Calculated properties

Compound & System & Functional & Remark & Net Bader charge per area of the lower Rh [e/nm²] & Net Bader charge per area of the upper TiSi2 [e/nm²] \\
\hline
fcc Rh(111) / Ti-terminated C49 TiSi2(010) junction & listed from the bottom up, matched at 12:6 surface cells, strained by up to 1.8%, each crystal's close-packed rows turned from the last one's by 14° & DFT-r2SCAN & an idealized interface & -5.3 & 5.3 \\